Relaxed structures from a DFT study of Gd on Ga's site in GaAlSb2 (P-4m2)

They can include metastable forms and reference structures, such as a clean host or a free molecule. Learned potentials proposed many of the starting structures, and made any amorphous part.

A periodic cell (Al12Ga11GdSb24), relaxed in r2SCAN+rVV10 with forces of up to 0.23 eV/Å left:
48
Lattice="-4.3383 -8.6766 -6.1288 4.3383 -8.6766 6.1288 -8.6766 4.3383 6.1288" pbc="T T T"
Al -6.33 -6.481 -3.113
Al -2.267 -6.408 -3.126
Al -2.149 -10.81 -3.011
Sb -2.192 -8.578 -1.565
Sb -2.155 -12.985 -1.512
Sb -6.508 -8.627 -1.526
Sb -6.447 -4.323 -1.54
Sb -2.177 -4.247 -1.507
Ga -4.327 -12.974 -0.005
Ga -8.636 -8.603 0.045
Ga -4.333 -8.64 -0.012
Ga -8.576 -4.301 0.016
Ga -4.338 -4.288 0.043
Ga -0.021 -13.201 0.068
Ga -0.022 -4.455 0.182
Sb 0.047 -15.473 1.36
Sb -0.112 -10.918 1.43
Sb -4.333 -10.796 1.502
Sb -4.343 -6.482 1.53
Sb -0.034 -6.641 1.559
Sb -8.663 -6.445 1.565
Sb -8.687 -2.139 1.569
Sb -4.354 -2.13 1.569
Sb -0.039 -2.23 1.723
Al 1.969 -10.733 2.986
Al -2.197 -10.817 3.086
Al -6.463 -10.748 3.063
Al -6.492 -6.45 3.104
Al -2.208 -6.488 3.103
Al 2.14 -6.445 3.053
Al -6.529 -2.09 3.101
Al -2.233 -2.187 3.176
Sb -6.376 -12.887 4.608
Sb -2.219 -8.654 4.628
Sb 2.094 -8.574 4.595
Sb -6.493 -4.274 4.636
Sb -6.49 0.094 4.647
Sb -6.53 -8.612 4.653
Sb -2.212 -4.353 4.682
Gd -8.639 2.574 4.946
Ga -0.044 -8.686 6.115
Ga -8.713 -4.397 6.07
Ga -4.362 -8.666 6.176
Ga -4.361 -4.3 6.223
Sb 0.155 -6.502 7.587
Sb -4.34 -6.486 7.728
Sb -4.332 -2.106 7.69
Al -1.946 -6.383 9.111

A periodic cell (Al12Ga11GdSb24, charge +2), relaxed in r2SCAN+rVV10 with forces of up to 0.20 eV/Å left:
48
Lattice="-4.3383 -8.6766 -6.1288 4.3383 -8.6766 6.1288 -8.6766 4.3383 6.1288" pbc="T T T"
Al -6.387 -6.547 -3.118
Sb -6.417 -4.34 -1.563
Sb -2.183 -13.007 -1.534
Sb -6.532 -8.651 -1.489
Sb -2.185 -8.605 -1.547
Sb -2.2 -4.265 -1.533
Ga -4.327 -12.968 -0.013
Ga -4.335 -8.629 -0.023
Ga -8.524 -4.306 0.008
Ga -4.33 -4.287 0.032
Ga -8.654 -8.612 0.078
Ga -0.048 -4.453 0.107
Sb 0.035 -15.39 1.378
Sb -0.086 -10.919 1.427
Sb -4.316 -10.787 1.484
Sb -4.351 -6.476 1.522
Sb -0.044 -6.613 1.56
Sb -8.659 -6.434 1.572
Sb -8.643 -2.133 1.563
Sb -4.359 -2.123 1.568
Sb -0.061 -2.253 1.779
Al -6.437 -10.76 3.044
Al 1.987 -10.742 2.989
Al 2.136 -6.471 3.032
Al -10.883 -2.134 2.982
Al -2.183 -10.835 3.051
Al -10.811 -6.475 3.107
Al -2.222 -6.497 3.081
Al -6.489 -6.437 3.088
Al -6.513 -2.097 3.111
Al -2.267 -2.204 3.193
Sb -2.232 -8.668 4.619
Sb -6.492 -8.609 4.631
Sb 2.051 -8.565 4.638
Sb -6.356 -12.846 4.669
Sb -2.209 -4.391 4.698
Sb -6.485 -4.282 4.651
Sb -6.495 0.094 4.676
Gd -8.637 2.656 4.994
Ga -8.684 -8.825 6.071
Ga -0.094 -8.675 6.121
Ga -8.699 -4.373 6.059
Ga -4.355 -8.648 6.179
Ga -4.352 -4.289 6.22
Sb 0.11 -6.48 7.609
Sb -4.324 -2.116 7.713
Sb -4.333 -6.473 7.759
Al -1.972 -6.39 9.148

A periodic cell (Al12Ga11GdSb24, charge -2), relaxed in r2SCAN+rVV10 with forces of up to 0.14 eV/Å left:
48
Lattice="-4.3383 -8.6766 -6.1288 4.3383 -8.6766 6.1288 -8.6766 4.3383 6.1288" pbc="T T T"
Al -2.227 -10.865 -3.14
Al -2.216 -6.467 -3.07
Al -6.566 -6.382 -3.01
Sb -2.234 -13.054 -1.618
Sb -6.492 -8.683 -1.598
Sb -2.186 -8.685 -1.589
Sb -2.168 -4.287 -1.559
Sb -6.451 -4.262 -1.459
Ga -0.081 -12.993 -0.07
Ga -8.623 -8.685 -0.016
Ga -4.343 -8.68 -0.035
Ga -0.038 -8.681 -0.016
Ga -4.284 -4.347 0.033
Ga -8.57 -4.298 0.076
Ga -2.936 -0.078 0.912
Sb -0.073 -6.478 1.444
Sb -0.085 -10.869 1.452
Sb -4.293 -10.847 1.48
Sb -8.665 -6.517 1.521
Sb -4.313 -6.535 1.525
Sb -0.058 -2.183 1.46
Sb -0.067 -15.031 1.588
Sb -4.356 -2.244 1.591
Sb -8.713 -2.121 1.552
Al -6.435 -10.868 3.045
Al 2.103 -10.831 2.975
Al -2.185 -10.742 3.135
Al -2.173 -6.642 3.141
Al -6.495 -6.525 3.065
Al -2.17 -2.289 3.091
Al -6.532 -2.169 3.087
Sb 1.257 -8.682 4.217
Sb -6.317 -13.017 4.593
Sb -6.543 -8.695 4.595
Sb -2.17 -4.421 4.635
Sb -6.527 -4.35 4.611
Sb -6.475 0.009 4.599
Sb -2.013 -8.696 4.814
Gd 3.901 -8.513 5.676
Ga -4.332 -8.674 6.05
Ga -4.34 -4.369 6.142
Ga 0.005 -4.383 6.14
Ga -8.677 0.014 6.084
Sb 0.003 -6.534 7.649
Sb -4.354 -6.53 7.666
Sb -4.311 -2.188 7.651
Al -6.56 -2.198 9.077
Al -2.135 -6.491 9.184

A periodic cell (Al12Ga11GdSb24, charge -2, atomic moments summing to 0.9 μB), relaxed in r2SCAN+rVV10:
48
Lattice="-4.3383 -8.6766 -6.1288 4.3383 -8.6766 6.1288 -8.6766 4.3383 6.1288" pbc="T T T"
Al -6.502 -6.493 -3.103
Al -2.315 -10.992 -3.008
Al -2.26 -6.31 -2.988
Sb -6.539 -8.685 -1.581
Sb -6.45 -4.32 -1.579
Sb -2.176 -13.094 -1.48
Sb -2.215 -8.627 -1.533
Sb -2.151 -4.218 -1.46
Ga -8.677 -4.336 -0.244
Ga -4.389 -8.68 -0.033
Ga -0.034 -8.645 -0.024
Ga -4.334 -4.32 0.048
Ga 0.004 -12.984 0.06
Ga 0.026 -4.307 0.058
Gd -11.013 -4.328 1.313
Sb -0.045 -15.169 1.477
Sb -4.374 -10.838 1.491
Sb 0.007 -10.788 1.514
Sb -8.739 -6.601 1.506
Sb -4.385 -6.529 1.523
Sb 0.009 -6.501 1.514
Sb -8.735 -2.085 1.492
Sb -4.385 -2.126 1.517
Sb -0.114 -2.12 1.458
Al -6.546 -10.902 3.012
Al -2.188 -10.811 3.019
Al -2.18 -6.515 3.036
Al -6.573 -2.15 3.038
Al 2.146 -10.701 3.129
Al 2.145 -6.629 3.129
Al -6.58 -6.541 3.055
Al -2.19 -2.219 3.059
Sb -6.75 -13.069 4.456
Sb -6.562 -8.726 4.562
Sb -2.167 -8.668 4.584
Sb -2.218 -4.367 4.612
Sb -6.548 -4.339 4.558
Sb -6.548 0.018 4.563
Sb 2.457 -8.671 4.78
Ga 0.112 -8.694 5.985
Ga -4.377 -8.656 6.053
Ga -4.389 -4.367 6.137
Ga -0.03 -4.373 6.145
Ga -4.378 -0.035 6.074
Sb -0.009 -6.577 7.607
Sb -4.41 -6.545 7.625
Sb -4.403 -2.176 7.621
Al -2.19 -6.523 9.1

A periodic cell (Al12Ga11GdSb24, charge -4), relaxed in r2SCAN+rVV10 with forces of up to 0.14 eV/Å left:
48
Lattice="-4.3383 -8.6766 -6.1288 4.3383 -8.6766 6.1288 -8.6766 4.3383 6.1288" pbc="T T T"
Al -2.219 -10.857 -3.071
Al -2.215 -6.472 -3.038
Al -6.492 -6.399 -3.019
Sb -2.206 -13.079 -1.594
Sb -6.494 -8.672 -1.563
Sb -2.153 -8.679 -1.561
Sb -6.419 -4.262 -1.466
Sb -2.117 -4.272 -1.542
Ga -0.098 -13.197 0.009
Ga -8.638 -8.675 -0.012
Ga -4.324 -8.673 -0.02
Ga -0.055 -8.719 0.087
Ga -8.573 -4.287 0.061
Ga -4.248 -4.316 0.053
Ga 0.004 -4.17 0.059
Sb -0.047 -11.001 1.416
Sb -0.038 -6.418 1.394
Sb -0.034 -15.341 1.53
Sb -4.287 -10.846 1.477
Sb -8.673 -6.51 1.532
Sb -4.324 -6.519 1.534
Sb -0.008 -1.951 1.47
Sb -4.331 -2.231 1.644
Sb -8.703 -2.1 1.557
Al -6.434 -10.856 3.045
Al -2.14 -10.767 3.096
Al -2.135 -6.611 3.095
Al -6.512 -6.52 3.09
Al -2.104 -2.256 3.1
Al -6.538 -2.15 3.122
Sb 1.099 -8.695 4.072
Sb -6.363 -12.968 4.629
Sb -6.591 -8.699 4.604
Sb -2.148 -4.413 4.628
Sb -6.558 -4.347 4.633
Sb -6.501 0.044 4.62
Sb -2.028 -8.689 4.765
Gd 3.74 -8.62 5.433
Ga -4.346 -8.666 6.017
Ga -4.338 -4.359 6.13
Ga 0.023 -4.394 6.153
Ga 1.318 -8.731 6.904
Sb -4.346 -6.53 7.654
Sb 0.018 -6.523 7.696
Sb -4.319 -2.178 7.653
Al -6.563 -6.534 9.108
Al -6.567 -2.178 9.098
Al -2.147 -6.446 9.219

A periodic cell (Al12Ga11GdSb24, charge -4, atomic moments summing to 0.8 μB), relaxed in r2SCAN+rVV10 with forces of up to 0.12 eV/Å left:
48
Lattice="-4.3383 -8.6766 -6.1288 4.3383 -8.6766 6.1288 -8.6766 4.3383 6.1288" pbc="T T T"
Al -2.22 -10.868 -3.108
Al -2.254 -6.482 -3.071
Al -6.468 -6.382 -3.076
Sb -2.214 -13.061 -1.599
Sb -2.141 -8.682 -1.568
Sb -6.458 -8.643 -1.618
Sb -6.451 -4.272 -1.482
Sb -2.14 -4.307 -1.54
Ga -8.598 -8.667 -0.057
Ga -0.088 -13.047 -0.027
Ga -4.316 -8.674 -0.03
Ga -8.612 -4.286 0.035
Ga -4.281 -4.303 0.028
Ga 0.003 -4.328 0.046
Ga -0.014 -8.697 0.053
Sb -0.029 -15.222 1.438
Sb -0.009 -2.093 1.424
Sb -4.289 -10.853 1.475
Sb 0.007 -10.92 1.502
Sb -8.657 -6.503 1.509
Sb -4.28 -6.507 1.516
Sb 0.076 -6.497 1.539
Sb -4.362 -2.233 1.64
Sb -8.721 -2.114 1.563
Al -6.447 -10.87 3.037
Al -2.155 -10.761 3.105
Al -2.118 -6.642 3.125
Al -6.477 -6.515 3.054
Al -2.114 -2.25 3.068
Al -6.549 -2.15 3.122
Sb 0.943 -8.717 4.168
Sb -6.42 -12.964 4.638
Sb -6.591 -8.689 4.576
Sb -2.146 -4.411 4.605
Sb -6.53 -4.35 4.618
Sb -6.498 0.038 4.62
Sb -2.124 -8.716 4.797
Gd 3.637 -8.634 5.399
Ga -4.407 -8.655 6.061
Ga -4.317 -4.352 6.119
Ga 0.017 -4.388 6.129
Ga 1.282 -8.714 6.955
Sb -4.297 -2.159 7.611
Sb -4.339 -6.508 7.66
Sb 0.001 -6.493 7.702
Al -6.478 -6.452 9.229
Al -2.148 -6.439 9.238
Al -6.379 -2.3 9.273

A periodic cell (Al12Ga11GdSb24, charge -3, atomic moments summing to 0.4 μB), relaxed in r2SCAN+rVV10 with forces of up to 0.14 eV/Å left:
48
Lattice="-4.3383 -8.6766 -6.1288 4.3383 -8.6766 6.1288 -8.6766 4.3383 6.1288" pbc="T T T"
Al -2.23 -10.854 -3.111
Al -2.231 -6.471 -3.059
Al -6.511 -6.394 -3.038
Sb -2.212 -13.053 -1.605
Sb -6.494 -8.675 -1.59
Sb -2.171 -8.679 -1.571
Sb -2.15 -4.276 -1.556
Sb -6.437 -4.264 -1.483
Ga -0.089 -13.091 -0.02
Ga -8.63 -8.672 -0.02
Ga -4.34 -8.679 -0.03
Ga -0.041 -8.699 0.027
Ga -4.277 -4.331 0.03
Ga -0.003 -4.257 0.002
Ga -8.571 -4.289 0.053
Ga -2.995 -0.072 0.828
Sb -0.042 -6.453 1.438
Sb -0.034 -2.062 1.444
Sb -0.042 -15.225 1.514
Sb -4.292 -10.854 1.472
Sb -0.048 -10.925 1.451
Sb -8.671 -6.504 1.522
Sb -4.32 -6.524 1.521
Sb -4.347 -2.245 1.618
Sb -8.716 -2.116 1.555
Al -6.435 -10.86 3.042
Al 2.125 -10.819 3.012
Al -2.167 -10.749 3.108
Al -2.162 -6.626 3.116
Al -6.504 -6.518 3.071
Al -2.132 -2.268 3.085
Al -6.538 -2.152 3.098
Sb 1.093 -8.667 4.133
Sb -6.351 -12.98 4.619
Sb -6.573 -8.691 4.597
Sb -2.16 -4.413 4.625
Sb -6.54 -4.342 4.615
Sb -6.49 0.032 4.607
Sb -2.059 -8.69 4.791
Gd 3.76 -8.597 5.466
Ga -4.364 -8.664 6.051
Ga -4.339 -4.358 6.13
Ga 0.014 -4.396 6.137
Sb -4.314 -2.177 7.648
Sb -4.35 -6.515 7.668
Sb 0.01 -6.527 7.674
Al -6.544 -2.185 9.112
Al -2.139 -6.455 9.206

A periodic cell (Al12Ga11GdSb24, charge -1, atomic moments summing to 0.5 μB), relaxed in r2SCAN+rVV10:
48
Lattice="-4.3383 -8.6766 -6.1288 4.3383 -8.6766 6.1288 -8.6766 4.3383 6.1288" pbc="T T T"
Al -2.301 -6.432 -3.158
Al -6.328 -6.473 -3.108
Al -2.169 -10.788 -2.995
Sb -2.234 -4.292 -1.577
Sb -2.141 -12.982 -1.524
Sb -6.502 -8.614 -1.501
Sb -2.173 -8.564 -1.548
Sb -6.489 -4.329 -1.52
Ga -4.313 -12.975 -0.015
Ga -4.32 -8.648 0.005
Ga -8.66 -4.302 -0.016
Ga -4.341 -4.298 0.026
Ga -0.02 -13.145 0.092
Ga -8.638 -8.607 0.055
Ga -0.039 -4.351 0.28
Sb 0.015 -15.453 1.321
Sb -0.124 -10.841 1.406
Sb -4.346 -10.809 1.522
Sb -4.35 -6.484 1.541
Sb -0.017 -6.579 1.6
Sb -8.685 -6.439 1.566
Sb -8.7 -2.153 1.564
Sb -4.318 -2.142 1.559
Sb -0.005 -1.881 1.707
Al 1.94 -10.753 2.991
Al -6.485 -10.823 3.096
Al -2.195 -10.82 3.091
Al -6.508 -6.484 3.106
Al -2.208 -6.499 3.117
Al 2.16 -6.493 3.104
Al -6.508 -2.12 3.072
Al -2.163 -2.147 3.148
Sb -6.505 -12.962 4.649
Sb -2.202 -8.662 4.65
Sb 2.203 -8.626 4.639
Sb -6.49 -4.291 4.627
Sb -2.191 -4.329 4.646
Sb -6.443 0.051 4.603
Sb -6.535 -8.65 4.65
Gd -8.66 2.319 4.883
Ga 0.02 -8.7 6.092
Ga -8.702 -4.296 6.08
Ga -4.363 -8.662 6.187
Ga -4.34 -4.304 6.199
Sb 0.163 -6.507 7.572
Sb -4.34 -6.478 7.723
Sb -4.34 -2.12 7.693
Al -1.925 -6.411 9.107

A periodic cell (Al12Ga11GdSb24, charge +1, atomic moments summing to 0.5 μB), relaxed in r2SCAN+rVV10 with forces of up to 0.33 eV/Å left:
48
Lattice="-4.3383 -8.6766 -6.1288 4.3383 -8.6766 6.1288 -8.6766 4.3383 6.1288" pbc="T T T"
Al -6.38 -6.519 -3.108
Al -2.215 -6.453 -3.129
Sb -2.192 -8.604 -1.551
Sb -6.435 -4.333 -1.556
Sb -2.178 -12.998 -1.534
Sb -6.518 -8.648 -1.509
Sb -2.189 -4.266 -1.521
Ga -4.328 -12.972 -0.009
Ga -4.338 -8.64 -0.012
Ga -8.561 -4.32 -0.001
Ga -4.338 -4.294 0.036
Ga -8.647 -8.62 0.053
Ga -0.023 -4.457 0.16
Sb 0.039 -15.387 1.392
Sb -0.101 -10.919 1.426
Sb -4.328 -10.799 1.494
Sb -4.347 -6.483 1.524
Sb -0.039 -6.635 1.564
Sb -8.66 -6.454 1.558
Sb -8.658 -2.151 1.552
Sb -4.347 -2.132 1.561
Sb -0.039 -2.202 1.731
Al 1.978 -10.738 2.977
Al 2.144 -6.466 3.042
Al -6.456 -10.773 3.052
Al -2.193 -10.83 3.065
Al -10.813 -6.476 3.106
Al -6.493 -6.453 3.088
Al -2.217 -6.498 3.091
Al -6.514 -2.111 3.093
Al -2.236 -2.195 3.173
Sb -6.393 -12.88 4.649
Sb -2.22 -8.667 4.618
Sb -6.504 -8.622 4.628
Sb 2.093 -8.572 4.625
Sb -6.49 -4.289 4.635
Sb -6.488 0.075 4.647
Sb -2.199 -4.371 4.674
Gd -8.645 2.55 4.921
Ga -8.689 -8.829 6.107
Ga -0.062 -8.692 6.107
Ga -8.704 -4.386 6.06
Ga -4.355 -8.669 6.171
Ga -4.349 -4.295 6.201
Sb 0.129 -6.499 7.585
Sb -4.334 -6.483 7.718
Sb -4.327 -2.12 7.691
Al -1.956 -6.391 9.121

A periodic cell (Al12Ga11GdSb24), relaxed in r2SCAN+rVV10 with forces of up to 0.16 eV/Å left:
48
Lattice="-4.3383 -8.6766 -6.1288 4.3383 -8.6766 6.1288 -8.6766 4.3383 6.1288" pbc="T T T"
Al -2.265 -10.951 -3.002
Al -6.622 -6.467 -2.992
Al -2.242 -6.346 -3.009
Sb -2.18 -8.638 -1.611
Sb -2.136 -13.067 -1.464
Sb -6.559 -8.672 -1.521
Sb -6.483 -4.298 -1.501
Sb -2.153 -4.275 -1.417
Ga -4.338 -8.632 -0.074
Ga -8.701 -4.313 -0.145
Ga 0.019 -4.452 0.077
Ga -4.342 -4.334 0.063
Gd -11.884 -4.341 0.733
Sb -4.267 -10.79 1.43
Sb -8.822 -6.494 1.445
Sb -8.823 -2.155 1.444
Sb -4.37 -6.524 1.527
Sb -4.407 -2.146 1.527
Sb 0.074 -10.756 1.577
Sb 0.045 -6.59 1.6
Sb -0.12 -14.896 1.678
Sb -0.172 -2.419 1.698
Al -6.468 -10.748 2.882
Al -2.147 -10.824 3.043
Al -6.604 -6.486 2.998
Al -6.624 -2.179 3.004
Al -2.183 -6.539 3.073
Al 2.242 -10.747 3.198
Al 2.243 -6.636 3.197
Al -2.333 -2.232 3.18
Sb -6.362 -13.01 4.194
Sb -6.531 -8.662 4.529
Sb -2.068 -8.695 4.613
Sb -6.544 -4.336 4.551
Sb -6.59 -0.01 4.551
Sb -2.221 -4.403 4.66
Sb 2.615 -8.697 4.862
Ga -4.328 -8.671 6.032
Ga 0.226 -8.716 6.045
Ga -4.398 -4.377 6.136
Ga -8.686 -4.326 6.111
Ga -0.008 -4.346 6.136
Ga -4.429 -0.022 6.08
Ga -8.631 -8.541 6.157
Sb -4.404 -6.558 7.615
Sb 0.021 -6.565 7.578
Sb -4.384 -2.174 7.612
Al -2.171 -6.604 9.031

A periodic cell (Al12Ga11GdSb24), relaxed in r2SCAN+rVV10:
48
Lattice="-4.3383 -8.6766 -6.1288 4.3383 -8.6766 6.1288 -8.6766 4.3383 6.1288" pbc="T T T"
Al -6.405 -6.298 -2.984
Sb -6.446 -8.656 -1.611
Sb -2.144 -8.7 -1.552
Sb -2.158 -13.067 -1.549
Sb -2.152 -4.294 -1.512
Sb -6.586 -4.213 -1.431
Ga -4.292 -13.021 0.008
Ga -4.309 -8.691 -0.015
Ga -8.87 -4.303 -0.041
Ga -4.33 -4.314 -0.009
Gd -1.579 0.052 1.043
Sb -0.013 -10.837 1.44
Sb -0.012 -6.507 1.442
Sb -4.375 -10.856 1.522
Sb -8.641 -6.496 1.466
Sb -4.33 -6.502 1.486
Sb -8.65 -2.159 1.523
Sb -4.244 -2.125 1.492
Sb 0.139 -14.993 1.589
Sb 0.115 -2.303 1.561
Al -2.168 -10.844 3.006
Al -6.494 -6.508 3.03
Al -2.157 -6.499 3.015
Al -6.449 -2.138 3.027
Al -6.513 -10.965 3.139
Al -10.762 -6.56 3.078
Al -2.062 -2.325 3.134
Al -10.758 -2.129 3.139
Sb 2.076 -8.685 4.349
Sb -6.509 -8.689 4.548
Sb -2.282 -8.673 4.536
Sb -6.481 -4.326 4.553
Sb -6.475 0.023 4.554
Sb -2.177 -4.428 4.676
Sb -6.832 -13.02 4.788
Ga -0.103 -8.656 5.948
Ga -4.395 -8.667 6.136
Ga -8.675 -8.634 6.062
Ga -8.652 -4.331 6.08
Ga -8.648 -0.014 6.083
Ga -4.307 0.004 6.074
Ga -4.373 -4.343 6.154
Sb -4.288 -2.151 7.62
Sb -4.296 -6.511 7.656
Sb 0.059 -6.519 7.659
Al -6.533 -6.57 9.089
Al -6.521 -2.135 9.071
Al -2.136 -6.395 9.266

A periodic cell (Al12Ga11GdSb24, charge -1, atomic moments summing to 0.5 μB), relaxed in r2SCAN+rVV10 with forces of up to 0.27 eV/Å left:
48
Lattice="-4.3383 -8.6766 -6.1288 4.3383 -8.6766 6.1288 -8.6766 4.3383 6.1288" pbc="T T T"
Sb -4.35 -6.686 -4.394
Al -2.264 -10.89 -3.143
Al -6.513 -6.549 -2.954
Al -2.141 -6.499 -2.999
Sb -2.158 -13.055 -1.58
Sb -2.148 -8.736 -1.557
Sb -6.518 -8.759 -1.484
Sb -6.464 -4.361 -1.474
Sb -2.107 -4.328 -1.498
Ga -4.31 -8.675 -0.031
Ga -8.639 -4.348 0.015
Ga -4.277 -4.348 0.026
Ga -8.648 -8.732 0.086
Ga 0.047 -4.188 0.072
Ga 0.054 -12.971 0.256
Sb -4.19 -10.895 1.409
Sb -0.096 -6.482 1.42
Sb 0.028 -1.908 1.356
Sb -4.329 -6.54 1.526
Sb 0.049 -10.754 1.591
Sb -8.679 -6.527 1.551
Sb -8.649 -2.199 1.571
Sb -4.293 -2.209 1.581
Al -6.261 -10.962 2.987
Al 1.966 -6.646 2.998
Al -2.021 -2.203 3.014
Al -2.137 -10.882 3.11
Al -2.176 -6.552 3.09
Al -6.502 -6.546 3.058
Al -6.47 -2.204 3.106
Sb -6.386 -8.731 4.546
Sb -2.144 -8.712 4.641
Sb -6.476 -4.391 4.626
Sb -2.139 -4.36 4.586
Sb -6.477 -13.093 4.662
Sb 2.198 -8.736 4.707
Sb -6.464 -0.045 4.652
Gd -8.64 -10.994 4.885
Ga -4.292 -4.397 6.148
Ga 0.04 -4.447 6.1
Ga -8.679 -4.345 6.091
Ga -4.291 -8.711 6.178
Ga 0.018 -8.736 6.167
Sb 0.045 -6.565 7.681
Sb -4.289 -6.543 7.697
Sb -4.332 -2.259 7.72
Al -6.459 -6.493 9.24
Al -2.099 -6.545 9.233

A periodic cell (Al12Ga11GdSb24, charge -1, atomic moments summing to 0.5 μB), relaxed in r2SCAN+rVV10:
48
Lattice="-4.3383 -8.6766 -6.1288 4.3383 -8.6766 6.1288 -8.6766 4.3383 6.1288" pbc="T T T"
Al -6.378 -6.281 -2.984
Sb -2.122 -13.069 -1.559
Sb -6.421 -8.662 -1.614
Sb -2.114 -8.696 -1.573
Sb -2.132 -4.305 -1.523
Sb -6.531 -4.223 -1.405
Ga -8.611 -8.679 -0.068
Ga -8.838 -4.335 -0.063
Ga -4.252 -13.041 0.009
Ga -4.27 -8.703 -0.033
Ga -4.288 -4.338 0.009
Gd -1.893 -0.003 1.208
Sb 0.1 -15.174 1.5
Sb -4.329 -10.858 1.499
Sb 0.019 -10.886 1.452
Sb -8.645 -6.511 1.468
Sb -4.314 -6.533 1.487
Sb 0.018 -6.527 1.459
Sb -8.662 -2.193 1.516
Sb 0.078 -2.224 1.505
Sb -4.287 -2.221 1.569
Al -2.135 -10.87 3.005
Al -6.488 -6.527 3.033
Al -2.135 -6.523 3.023
Al -6.47 -10.983 3.109
Al -10.805 -6.56 3.051
Al -2.069 -2.388 3.148
Al -6.489 -2.161 3.064
Al -10.813 -2.132 3.091
Sb 2.332 -8.681 4.372
Sb -6.481 -8.718 4.541
Sb -2.212 -8.704 4.537
Sb -6.477 -4.354 4.581
Sb -6.47 0.028 4.563
Sb -2.153 -4.467 4.711
Sb -6.787 -13.022 4.763
Ga 0.002 -8.707 5.901
Ga -8.638 -8.716 6.095
Ga -4.346 -8.704 6.119
Ga -8.648 -4.368 6.107
Ga -8.643 -0.007 6.118
Ga -4.357 -4.378 6.182
Sb -4.265 -2.154 7.609
Sb -4.279 -6.56 7.659
Sb 0.065 -6.497 7.682
Al -6.505 -6.539 9.118
Al -6.478 -2.166 9.084
Al -2.112 -6.396 9.256

A periodic cell (Al12Ga11GdSb24), relaxed in r2SCAN+rVV10 with forces of up to 0.33 eV/Å left:
48
Lattice="-4.3383 -8.6766 -6.1288 4.3383 -8.6766 6.1288 -8.6766 4.3383 6.1288" pbc="T T T"
Al -6.372 -6.298 -2.97
Sb -2.128 -13.066 -1.552
Sb -6.443 -8.676 -1.58
Sb -2.122 -8.708 -1.565
Sb -2.135 -4.319 -1.513
Sb -6.542 -4.216 -1.427
Ga -8.832 -4.334 -0.055
Ga -4.261 -13.046 0
Ga -4.276 -8.711 -0.026
Ga -4.299 -4.334 -0.004
Gd -1.77 0.015 1.224
Sb 0.139 -15.101 1.516
Sb -4.343 -10.875 1.506
Sb 0.027 -10.855 1.465
Sb -8.636 -6.515 1.469
Sb -4.314 -6.526 1.48
Sb 0.025 -6.548 1.466
Sb 0.114 -2.271 1.504
Sb -8.646 -2.19 1.518
Sb -4.256 -2.154 1.509
Al -2.142 -10.86 2.998
Al -6.481 -6.531 3.026
Al -2.139 -6.525 3.007
Al -6.46 -2.162 3.037
Al -6.474 -10.979 3.12
Al -10.78 -6.566 3.059
Al -10.776 -2.142 3.11
Al -2.038 -2.375 3.154
Sb 2.205 -8.703 4.421
Sb -6.489 -8.708 4.544
Sb -2.269 -8.694 4.53
Sb -6.465 -4.354 4.553
Sb -6.47 0.003 4.556
Sb -2.159 -4.471 4.689
Sb -6.768 -13.039 4.752
Ga -0.078 -8.675 5.913
Ga -8.646 -8.661 6.084
Ga -4.379 -8.693 6.141
Ga -8.635 -4.361 6.078
Ga -8.634 -0.049 6.105
Ga -4.311 -0.015 6.085
Ga -4.361 -4.364 6.162
Sb -4.269 -2.171 7.624
Sb -4.275 -6.536 7.654
Sb 0.066 -6.532 7.667
Al -6.493 -6.563 9.12
Al -6.485 -2.168 9.105
Al -2.114 -6.421 9.255

A periodic cell (Al12Ga11GdSb24, charge -3, atomic moments summing to 0.4 μB), relaxed in r2SCAN+rVV10 with forces of up to 0.24 eV/Å left:
48
Lattice="-4.3383 -8.6766 -6.1288 4.3383 -8.6766 6.1288 -8.6766 4.3383 6.1288" pbc="T T T"
Al -2.17 -6.454 -3.063
Al -6.377 -6.308 -3.037
Sb -2.13 -13.059 -1.565
Sb -6.402 -8.683 -1.578
Sb -2.123 -8.683 -1.57
Sb -2.125 -4.296 -1.531
Sb -6.509 -4.282 -1.42
Ga -8.595 -8.67 -0.088
Ga -8.841 -4.345 -0.112
Ga -4.261 -13.054 0.012
Ga -4.268 -8.698 -0.007
Ga -4.282 -4.297 0.013
Gd -2.099 0.005 1.288
Sb 0.102 -15.217 1.423
Sb -4.344 -10.874 1.498
Sb 0.01 -10.908 1.491
Sb -8.664 -6.506 1.469
Sb -4.303 -6.51 1.472
Sb 0.032 -6.537 1.473
Sb -8.662 -2.216 1.512
Sb 0.03 -2.174 1.508
Sb -4.312 -2.257 1.637
Al -2.165 -10.916 3.018
Al -10.844 -6.552 3.046
Al -6.484 -6.509 3.009
Al -2.139 -6.547 3.012
Al -6.496 -10.967 3.101
Al -6.502 -2.176 3.085
Al -2.1 -2.371 3.182
Sb 2.699 -8.673 4.386
Sb -6.451 -8.692 4.522
Sb -2.192 -8.728 4.505
Sb -6.494 -4.362 4.597
Sb -6.464 0.035 4.551
Sb -2.142 -4.487 4.688
Sb -6.864 -12.991 4.783
Ga 0.09 -8.726 5.801
Ga -8.615 -8.714 6.08
Ga -4.307 -8.72 6.115
Ga -8.662 -4.393 6.126
Ga -8.621 0.008 6.139
Ga -4.345 -4.374 6.174
Sb -4.293 -6.569 7.646
Sb -4.282 -2.133 7.589
Sb 0.015 -6.43 7.734
Al -6.492 -6.481 9.149
Al -6.462 -2.205 9.122
Al -2.146 -6.359 9.269
